First-principles data

- unmodified β-Ga2O3(010) surface, reaction Ga(acac)* + Hacac(g) → Ga(acac)2* + H* (on O) at a top Ga atom (originally bonded to 3 O), 1.37 nm² surface cell: HSE06-D3(BJ)//r²SCAN+rVV10 (remark: not checked against measurements; a state may be metastable; crowded by its periodic images; the surface is metastable, as it has a lower form) ΔE_rxn for the ligand-uptake step -2.81 eV
- amorphous HfO2 with 6.7 F per nm², reaction Hf(C2H5)* + F* + C2H6(g) → Hf(C2H5)2* + HF(g) at a top Hf atom (originally bonded to 5 F and 1 O), 1.19 nm² cell: r²SCAN+rVV10 (remark: not checked against measurements; a state may be metastable; one patch of a glass that a learned potential made; the surface is metastable, as it has a lower form) ΔE_rxn for the ligand-uptake step 2.71 eV
- adsorbate-free In2O3(111) (bixbyite), reaction In(SCH3)* + CH3SH(g) → In(SCH3)2* + H* (on O) at a top In atom (originally bonded to 5 O), 1.78 nm² surface cell: r²SCAN+rVV10 (remark: not checked against measurements; a state may be metastable) ΔE_rxn for the ligand-uptake step -1.59 eV
- NiCl2(10-14), reaction Ni* + Cl* + H2(g) → NiH* + HCl(g) at a top Ni atom (originally bonded to 5 Cl), 1.44 nm² cell: RPBE//r²SCAN+rVV10 (remark: not checked against measurements; a state may be metastable) ΔE_rxn for the ligand-uptake step 1.16 eV
- (111)-oriented β-PbF2 surface, reaction Pb* + F* + Si(CH3)3(OCH3)(g) → Pb(OCH3)* + SiF(CH3)3(g) at a top Pb atom (originally bonded to 7 F), 1.35 nm² surface cell: HSE06-D3(BJ)//r²SCAN+rVV10 (remark: not checked against measurements) ΔE_rxn for the ligand-uptake step 0.34 eV
- amorphous SiO2 (4.1 F nm⁻²), reaction Si* + F* + Ga(NMe2)3(g) → Si(NMe2)* + GaF(NMe2)2(g) at a top Si atom (originally bonded to 3 O and 1 F), 1.45 nm² surface cell: r²SCAN+rVV10 (remark: not checked against measurements; a state may be metastable; one patch of a glass that a learned potential made) ΔE_rxn for the ligand-uptake step 0.02 eV
- fluorinated wurtzite ZnO (10-10) surface with an F coverage of 11.9 nm⁻², reaction Zn(CH3)* + F* + CH4(g) → Zn(CH3)2* + HF(g) at a top Zn atom (originally bonded to 4 F and 1 O), 1.34 nm² surface cell: RPBE//r²SCAN+rVV10 (remark: not checked against measurements; a state may be metastable; the surface is metastable, as it has a lower form) ΔE_rxn for the ligand-uptake step 1.89 eV
- GaF3(01-12) at its sixfold site, reaction GaCl2* + F* + HCl(g) → GaCl3* + HF(g) at a top Ga atom (originally bonded to 6 F), 2.01 nm² cell: ωB97M-V//r²SCAN+rVV10 (remark: not checked against measurements; a state may be metastable) ΔE_rxn for the ligand-uptake step 0.56 eV